Simulation summary

SiH$_3$CH$_3$* dissociating to SiH$_2$CH$_3$* + H* on Ni/Si-terminated NiSi(111) at 1.9 Me-amd/nm², 1.54 nm² cell, Me-amd: N,N'-dimethylacetamidinate by RPBE//rev-vdW-DF2 (remark: the search may have missed a lower arrangement of the layer) => E$_{TS}$ relative to the gas-phase reactant 0.46 eV
single As adatom on clean GaAs(110) by r²SCAN+rVV10 (remark: this method missed its lab check on barriers; the search for paths was incomplete; a lower route may have been missed) => adatom migration barrier for hopping in the most favourable direction 1.049 eV, hopping diffusion barrier E$_{hop}$ along the next-easiest direction after the easiest 1.157 eV
Cl-Si(100)(2×1) with one Si-Cl bond on each dimer atom, recoil ejection of Si from the surface, outward normal kick, Si site with 4 Si-Si bonds to the surface, 3.15 Å down from the uppermost atom, 1.18 nm² surface cell at 0 K by DFT (r2SCAN) (remark: this method missed its lab check on differences between elements' cohesive energies) => unrelaxed removal energy of neutral Si (all atoms fixed) 8.89 eV
hydroxylated α-Al2O3(0001), with 15.3 bridging OH per nm², reaction O-H* + Mn(iPr-amd)2 → O-Mn(iPr-amd)* + HiPr-amd (first ligand exchange; iPr-amd = N,N'-diisopropylacetamidinato), 1.37 nm² cell by rev-vdW-DF2//r²SCAN+rVV10 (remark: r2SCAN+rVV10 missed its lab check on barriers) => ΔE‡_overall, largest rise from any state to a subsequent one, desorption step included 0.81 eV